Calculated properties

Compound & Case & Theory & Remark & LTC at 300 K with the defect modelled solely by changes in interatomic force constants [W/(m K)] \\
\hline
4H-SiC & substitutional indium on the carbon site (InC), 4H polytype, hexagonal (h) C site, charge +1, 2 unpaired electrons, no free-carrier scattering, 1e20 defects/cm³, averaged over directions & HSE06 (partly with r2SCAN force constants) + T-matrix and Boltzmann transport & the same calculation in r2SCAN missed its lab check on dopants that give free carriers; the defect's scattering is probably a little low; leaves out scattering by the defect's spin or reorientation; from a small supercell, whose images affect the defect strongly & 192 \\